Computed values

formula  case  theory  remark  areal density of contacts from the film's Sc to the electrode's Mo [per nm²]  shortest length of contacts from the film's Sc to the electrode's Mo [Å]  mean length of contacts from the film's Sc to the electrode's Mo [Å]
a shorted capacitor of wurtzite Ga0.67Sc0.33N (0001) between Mo-ended MoN(0001) electrodes  8 cation planes thick, ordered alloy with zigzag chains of the rarer cation, NiAs-type MoN strained to fit the film, single domain, at the interface that the polarization points toward  r2SCAN+rVV10  not checked against measurements; an interface reacted; the film reconstructed here  10.6  2.94  3.23